{"formula": "hexagonal ZrCrGe", "sg": "No. 189", "xc": "GGA-PBEsol", "compression modulus [GPa]": 149}
{"formula": "orthorhombic Y2Cr3FeCo2C2", "sg": "No. 69", "xc": "PET-OMat-S (machine-learned potential)", "remark": "not the ground state", "compression modulus [GPa]": 134}
{"formula": "tetragonal MgSc4Ag", "sg": "No. 123", "xc": "PET-OMat-S (machine-learned potential)", "compression modulus [GPa]": 54}
{"formula": "monoclinic Hf2TiCrC4", "sg": "No. 12", "xc": "r²SCAN", "compression modulus [GPa]": 241}
{"formula": "monoclinic Pd2Hf3Si4", "sg": "No. 12", "xc": "PET-OMat-S (machine-learned potential)", "compression modulus [GPa]": 155}
{"formula": "triclinic Ga2Sc3InN6", "sg": "No. 1", "xc": "PET-OMat-S (machine-learned potential)", "compression modulus [GPa]": 137}
{"formula": "rhombohedral HfZr4Ti2N7", "sg": "No. 160", "xc": "SevenNet-l3i5 (machine-learned potential)", "compression modulus [GPa]": 251}
{"formula": "triclinic MgHg2Se2S", "sg": "No. 1", "xc": "PET-MAD-S 1.6 (machine-learned potential)", "compression modulus [GPa]": 49}